Simulation summary

Calculations on orthorhombic BaGd2Se4 [Pnma] with hybrid DFT (HSE06) yield a calculated electronic band gap of 2.19 eV. Calculations on triclinic Hf2Na6O7 [P-1] with DFT (r2SCAN) yield a calculated Eg (direct) of 3.48 eV. With the Bethe-Salpeter equation (on r2SCAN's bands), we obtain for zircon-type ScVO4 [I41/amd] a BSE binding energy of the lowest singlet exciton of 0.743 eV, an energy of the lowest singlet exciton relative to the lowest triplet of 365.9 meV, an oscillator strength f of the lowest-energy bright exciton, maximized over light polarization of 5.09 per nm³, a total oscillator strength f_tot of the first bright exciton of 1.70 per nm³, an energy of the first non-dark singlet exciton relative to the lowest singlet of 319 meV and a first bright exciton energy above S1 of 319 meV. Calculations on CuIn2AsS2 [I-4m2] with r2SCAN+rVV10 yield a mass density of 5.15 g/cc, a ΔE vs. competing phases of 33 meV/atom and an E_coh of 3.62 eV/atom.